At the r2SCAN level, a Zn atom (bonded to 4 O; 2.84 Å from the defect) at interstitial H (charge -1; as a hydroxyl; nearest metals Zn at 2.3 Å, Zn at 2.5 Å, Zn at 2.5 Å, Zn at 2.5 Å and In at 2.8 Å) in amorphous In-Zn-O with In:Zn = 1:5 (remark: not checked against measurements; a learned potential made the glass; it may ionize in a larger cell; metals trap two of the electrons, and in HSE06 such forms are almost never as stable as charge +1; includes a lasting rearrangement of the glass; without the cell's charged background, about 0.2 eV higher per unit of positive charge; with the core hole its sign may differ) shows an initial-state ΔBE(Zn 1s) vs. the Zn mean in the defect-free film of 0.02 eV and an initial-state chemical shift of the Zn 1s XPS binding energy from the same atom's defect-free value of -0.09 eV.
At the r2SCAN level, a Zn atom (bonded to 5 O; 3.35 Å from the defect) at interstitial H (charge -1; as H on metal; nearest metals Zn at 1.6 Å, Zn at 2.0 Å, Zn at 2.4 Å, Ga at 2.5 Å and Ga at 2.9 Å) in amorphous Ga-Zn oxide (Ga:Zn = 1:2) (remark: not checked against measurements; a learned potential made the glass; usually not the lowest form at this charge; includes a lasting rearrangement of the glass; without the cell's charged background, about 0.2 eV higher per unit of positive charge; with the core hole its sign may differ) shows an initial-state ΔBE(Zn 1s) vs. the Zn mean in the defect-free film of -0.12 eV and an initial-state chemical shift of the Zn 1s XPS binding energy from the same atom's defect-free value of -0.05 eV.